Simulation summary

AlLa3N (R-3m, no. 166), As replacing N (As_N), substitution level 1/7 by hybrid DFT (HSE06) → density of states within about 0.4 eV of the Fermi energy 0.397 states/eV per atom
ZrLa6O12 (R-3, no. 148), neutral O interstitial (O_i), 38-site supercell by DFT-LDA → density of states within about 0.4 eV of the Fermi energy 0.887 states/eV per atom
Ir4YGe6 (I-42m, no. 121) by hybrid DFT (HSE06) → density of states within about 0.4 eV of the Fermi energy 0.210 states/eV per atom
W5Ta7 (Cmmm, no. 65), Ti replacing W (Ti_W) (next to 7 Ta and 7 W), substitution level 1/10 by BLYP → density of states within about 0.4 eV of the Fermi energy 0.939 states/eV per atom
CuBa2ZnO4 (P4/mmm, no. 123) by PBEsol+D3(BJ) → density of states within about 0.4 eV of the Fermi energy 0.101 states/eV per atom
Co5Ru3Si8 (R3, no. 146), Ir replacing Co (Ir_Co) (next to 7 Si), substitution level 1/10 by DFT (r2SCAN) (remark: doubtful: the average over energy may be far from the value at the Fermi level itself, and can even change the other way) → density of states within about 0.4 eV of the Fermi energy 0.302 states/eV per atom
Ga9Sr5 (R-3m, no. 166) by vdW-DF-C09 → density of states within about 0.4 eV of the Fermi energy 0.407 states/eV per atom
Pt12Hf3Sc (P4/mmm, no. 123), neutral missing Pt atom (V_Pt) (site 2 of 5), 32-site supercell by MS1 → density of states within about 0.4 eV of the Fermi energy 0.324 states/eV per atom